We ran PET-OMat-S+D3(BJ) (machine-learned potential) on LiNbO3-type zinc metagermanate (-2% (101̄0) biaxial strain) and found that its ΔE vs. the undeformed cell is 8.954 meV atom⁻¹ and its average in-plane stress (tensile positive) is -7.559 GPa.
When LiNbO3-type lithium metatantalate (+3.6% (0001) biaxial strain) is calculated with PET-OMat-S (machine-learned potential), the ΔE vs. the undeformed cell is 16.87 meV atom⁻¹ and the average in-plane stress (tensile positive) is 6.522 GPa.